First-principles data

Cs2Rb2TlBr5 (C2) was studied in MACE-MPA-0 (machine-learned potential), where its VRH shear modulus G equals 5.79 GPa, its Young's modulus E in the Hill approximation equals 14.81 GPa, its highest Gamma-point phonon wavenumber of the calculated cell equals 90.09 cm^-1, its energy of mixing ΔE_mix (reference states: Cs₄TlBr₅ and Rb₄TlBr₅, both in space group I4) equals 4.297 meV per atom, its Poisson's ratio (Voigt–Reuss–Hill average) equals 0.279 and its isotropic aggregate V_P equals 2.219 km s⁻¹. Within PET-MAD-S 1.6 (machine-learned potential), Ga₂Al₂PN₃ (No. 156) is found to have a VRH shear modulus G of 75.87 GPa, a Young's modulus E in the Hill approximation of 195.2 GPa, an elastic constant C11 of 241.5 GPa, an elastic constant C12 of 99.59 GPa, an elastic constant C13 of 95.12 GPa and an elastic constant C33 of 313.6 GPa. Within EAM (force field), intermetallic ZrPt₂Ni (No. 123) (remark: doubtful: it relaxed to a cell whose proportions differ from the given one's by over 8%) is found to have a VRH shear modulus G of 44.52 GPa, a Young's modulus E in the Hill approximation of 122.9 GPa, an elastic constant C11 of 226.1 GPa, an elastic constant C12 of 174.0 GPa, an elastic constant C13 of 146.5 GPa and an elastic constant C33 of 179.7 GPa. Within GFN1-xTB (tight binding), ordered In₀.₄Ga₀.₄Al₀.₂P (No. 160) is found to have a VRH shear modulus G of 32.70 GPa, a Young's modulus E in the Hill approximation of 84.95 GPa, an elastic constant C11 of 117.2 GPa, an elastic constant C12 of 47.94 GPa, an elastic constant C13 of 42.24 GPa and an elastic constant C33 of 134.6 GPa. Within SevenNet-l3i5 (machine-learned potential), the hafnium tantalum molybdenum carbide Hf₂Ta₃MoC₆ (No. 164) is found to have a VRH shear modulus G of 152.8 GPa, a Young's modulus E in the Hill approximation of 394.3 GPa, an elastic constant C11 of 497.8 GPa, an elastic constant C12 of 196.9 GPa, an elastic constant C13 of 237.4 GPa and an elastic constant C33 of 482.4 GPa. Within PET-OMAD-S+D3(BJ) (machine-learned potential), SiBiTe₃ (No. 162) is found to have a VRH shear modulus G of 15.48 GPa, a Young's modulus E in the Hill approximation of 40.24 GPa, an elastic constant C11 of 58.37 GPa, an elastic constant C12 of 22.85 GPa, an elastic constant C13 of 22.60 GPa and an elastic constant C33 of 49.30 GPa. intermetallic AgIn₂Sn (No. 8) was studied in PET-OMAD-S (machine-learned potential), where its VRH shear modulus G equals 4.59 GPa, its Young's modulus E in the Hill approximation equals 13.38 GPa, its Poisson's ratio (Voigt–Reuss–Hill average) equals 0.458, its isotropic aggregate V_P equals 2.676 km s⁻¹, its polycrystalline transverse sound velocity equals 0.749 km s⁻¹ and its Debye temperature derived from elastic moduli equals 89.25 K. Within PBEsol, Cd₂HgSSe₂ (No. 36) is found to have a VRH shear modulus G of 15.25 GPa, a Young's modulus E in the Hill approximation of 41.82 GPa, a Poisson's ratio (Voigt–Reuss–Hill average) of 0.372, an isotropic aggregate V_P of 3.450 km s⁻¹ and a polycrystalline transverse sound velocity of 1.559 km s⁻¹. Within PBEsol, ordered Cs₁.₅Rb₁.₅AuBr₂ (No. 12) is found to have a VRH shear modulus G of 5.71 GPa, a Young's modulus E in the Hill approximation of 14.78 GPa, a highest Gamma-point phonon wavenumber of the calculated cell of 85.78 cm^-1, an energy of mixing ΔE_mix (reference states: Rb₃AuBr₂ and Cs₃AuBr₂, both in space group Immm) of 3.343 meV per atom, a Poisson's ratio (Voigt–Reuss–Hill average) of 0.294 and an isotropic aggregate V_P of 2.111 km s⁻¹. Within LDA, Cu₂HgSiSe₄ (No. 121) is found to have a VRH shear modulus G of 26.66 GPa, a Young's modulus E in the Hill approximation of 71.73 GPa, an elastic constant C11 of 101.6 GPa, an elastic constant C12 of 67.76 GPa, an elastic constant C13 of 66.16 GPa and an elastic constant C33 of 93.14 GPa. Within PET-OMAD-S (machine-learned potential), TaW2N3 (R32) is found to have a VRH shear modulus G of 157.0 GPa, a Young's modulus E in the Hill approximation of 409.7 GPa, an elastic constant C11 of 555.6 GPa, an elastic constant C12 of 205.5 GPa, an elastic constant C13 of 255.4 GPa and an elastic constant C33 of 622.2 GPa. Within EAM (force field), intermetallic Ni₂Ag₃ (No. 166) is found to have a VRH shear modulus G of 38.28 GPa, a Young's modulus E in the Hill approximation of 103.8 GPa, an elastic constant C11 of 184.4 GPa, an elastic constant C12 of 93.00 GPa, an elastic constant C13 of 82.88 GPa and an elastic constant C33 of 195.5 GPa. Within PET-OMat-S (machine-learned potential), the lithium cadmium iodide Li₂CdI₄ (No. 111) is found to have a VRH shear modulus G of 4.87 GPa, a Young's modulus E in the Hill approximation of 12.65 GPa, an elastic constant C11 of 14.27 GPa, an elastic constant C12 of 7.24 GPa, an elastic constant C13 of 9.19 GPa and an elastic constant C33 of 15.18 GPa. Within PBEsol, InGa4Sb5 (I-4m2) is found to have a VRH shear modulus G of 27.83 GPa, a Young's modulus E in the Hill approximation of 70.27 GPa, an elastic constant C11 of 90.47 GPa, an elastic constant C12 of 20.97 GPa, an elastic constant C13 of 36.29 GPa and an elastic constant C33 of 76.20 GPa. the tantalum zirconium carbide Ta₃ZrC₄ (No. 187) was studied in PET-MAD-S 1.6 (machine-learned potential), where its VRH shear modulus G equals 137.0 GPa, its Young's modulus E in the Hill approximation equals 344.6 GPa, its elastic constant C11 equals 444.0 GPa, its elastic constant C12 equals 167.7 GPa, its elastic constant C13 equals 125.8 GPa and its elastic constant C33 equals 415.3 GPa. intermetallic CoFe₂Cu₂ (No. 10) was studied in PET-OMat-S (machine-learned potential), where its VRH shear modulus G equals 62.69 GPa, its Young's modulus E in the Hill approximation equals 166.5 GPa, its highest Gamma-point phonon wavenumber of the calculated cell equals 275.9 cm^-1, its Poisson's ratio (Voigt–Reuss–Hill average) equals 0.328, its isotropic aggregate V_P equals 5.358 km s⁻¹ and its polycrystalline transverse sound velocity equals 2.712 km s⁻¹.